* Cs2NbI6 (Fm-3m): WC density of states within about 0.4 eV of the Fermi level 0.738 states/eV per atom
* VPt6Pd (P4/mmm), neutral O interstitial defect, 32-site supercell: HSE density of states within about 0.4 eV of the Fermi level 0.704 states/eV per atom